Computed values

compound	space group	system	theory	remark	result
wurtzite GaN	P63mc	interstitial Co, charge +2, spin 3/2, about C3v symmetry, nucleus: Co with 3 N at 2.04 Å and 6 Ga at 2.32 to 2.58 Å, part of the defect and with the most spin	DD-PBE0 on HSE06 geometries	-	integrated spin magnetization in the atom's Voronoi volume 2.466 electrons
gas-phase reaction SiMe(NMe2)3 → SiHMe(NMe2)2 + MeN=CH2	-	-	ωB97M-V//PBE0-D3(BJ)	not checked against measurements	single-step barrier height in enthalpy at 298 K 332.2 kJ mol⁻¹; single-step Gibbs free energy barrier at 298 K and 1 bar 336 kJ mol⁻¹; single-step Gibbs free energy barrier at 500 K and 1 bar 337 kJ mol⁻¹; single-step Gibbs free energy barrier at 700 K and 1 bar 338 kJ mol⁻¹